Simulation summary

CsH [Cmcm], temperature: 600, bands: hse06, doping: 20 | Boltzmann transport with scattering in proportion to the density of states (r²SCAN's bands fitted to HSE06's, with spin-orbit coupling) | thermoelectric power for 10²⁰ electrons/cm³ at 600 K assuming a relaxation time inversely proportional to the density of states -156 μV K⁻¹ | thermopower at p = 10²⁰ cm⁻³ and T = 600 K with a scattering rate proportional to the density of states 252 μV K⁻¹
monoclinic BiSbI2 [C2/m, No. 12], temperature: 600, bands: hse06, doping: 20 | Boltzmann transport with scattering in proportion to the density of states (r²SCAN's bands fitted to HSE06's, with spin-orbit coupling) | thermoelectric power for 10²⁰ electrons/cm³ at 600 K assuming a relaxation time inversely proportional to the density of states -72 μV K⁻¹ | thermopower at p = 10²⁰ cm⁻³ and T = 600 K with a scattering rate proportional to the density of states 89 μV K⁻¹
orthorhombic AuKTe [Cmcm, No. 63], temperature: 600, doping: 20 | scattering in proportion to the density of states in r²SCAN with spin-orbit coupling | thermoelectric power for 10²⁰ electrons/cm³ at 600 K assuming a relaxation time inversely proportional to the density of states -92 μV K⁻¹ | thermopower at p = 10²⁰ cm⁻³ and T = 600 K with a scattering rate proportional to the density of states 77 μV K⁻¹
SrCuSb [P63/mmc], temperature: 600, bands: hse06, doping: 20 | Boltzmann transport with scattering in proportion to the density of states (r²SCAN's bands fitted to HSE06's, with spin-orbit coupling) | thermoelectric power for 10²⁰ electrons/cm³ at 600 K assuming a relaxation time inversely proportional to the density of states 0 μV K⁻¹ | thermopower at p = 10²⁰ cm⁻³ and T = 600 K with a scattering rate proportional to the density of states 10 μV K⁻¹
tetragonal AlLi3P2 [P-4m2, No. 115], temperature: 600, doping: 20 | scattering in proportion to the density of states in r²SCAN with spin-orbit coupling | thermoelectric power for 10²⁰ electrons/cm³ at 600 K assuming a relaxation time inversely proportional to the density of states -144 μV K⁻¹ | thermopower at p = 10²⁰ cm⁻³ and T = 600 K with a scattering rate proportional to the density of states 185 μV K⁻¹
2H-SnS2, temperature: 600, doping: 20 | scattering in proportion to the density of states in r²SCAN with spin-orbit coupling | thermoelectric power for 10²⁰ electrons/cm³ at 600 K assuming a relaxation time inversely proportional to the density of states -248 μV K⁻¹ | thermopower at p = 10²⁰ cm⁻³ and T = 600 K with a scattering rate proportional to the density of states 376 μV K⁻¹
hexagonal BaLiP [P-6m2, No. 187] | scattering in proportion to the density of states in r²SCAN with spin-orbit coupling | thermoelectric power for 10²⁰ electrons/cm³ at 600 K assuming a relaxation time inversely proportional to the density of states -48 μV K⁻¹ | thermopower at p = 10²⁰ cm⁻³ and T = 600 K with a scattering rate proportional to the density of states 82 μV K⁻¹